DFT results

Task: estimate the DD-PBE0 on HSE06 geometries result for the Mg(Zn)–V(Zn) pair in wurtzite ZnO [P6₃mc] (charge -1, spin 1/2, about Cs symmetry, nucleus: Zn with 4 O at 1.96 to 1.98 Å, 3.55 Å from the atom with the most spin) (remark: the isotropic part lacks core polarization).
Answer: isotropic ⁶⁷Zn hyperfine coupling a -1.85 MHz and axial ⁶⁷Zn hyperfine coupling b (A∥ = a + 2b) -0.11 MHz

Task: estimate the HSE06 result for the Ga(Zn)–Zn(Ga) pair in monoclinic ZnGaInO₄ [P2/m] (Ga and Zn ordered in rows, charge +1, spin 1/2, about C1 symmetry, nucleus: Zn with 4 O at 1.95 to 2.04 Å, 2.04 Å from the atom with the most spin) (remark: the isotropic part lacks core polarization).
Answer: isotropic ⁶⁷Zn hyperfine coupling a -14.4 MHz and axial ⁶⁷Zn hyperfine coupling b (A∥ = a + 2b) -1.06 MHz

Task: estimate the DD-PBE0 on HSE06 geometries result for Ge on Si's site next to Zn on Si's site in diamond cubic Si [Fd-3m] (charge +1, spin 3/2, about C3v symmetry, nucleus: Zn with 3 Si at 2.44 to 2.45 Å and 1 Ge at 2.49 Å, part of the defect and with the most spin) (remark: the ground state is unsure; probably depends on the cell's size; sensitive to the k-mesh; the isotropic part lacks core polarization).
Answer: isotropic ⁶⁷Zn hyperfine coupling a -12.8 MHz and axial ⁶⁷Zn hyperfine coupling b (A∥ = a + 2b) 0.00 MHz